Computed values

crystal, space group, method, E_form [eV/atom]
MnK3O4, #121, r2SCAN, -1.83